Computed values

zircon terbium vanadate
functional: HSE06
remark: 4f levels left out
theoretical band gap: 4.49 eV

rhodium tin germanide (Rh$_{8}$SnGe$_{2}$) [Immm]
functional: r²SCAN
theoretical band gap: 0.00 eV

strontium indium chromium fluoride (SrIn$_{2}$CrF$_{8}$) [P-1]
functional: HSE06
theoretical band gap: 3.14 eV

LiCa3Si2N5 [C2/c]
functional: HSE06
theoretical band gap: 3.66 eV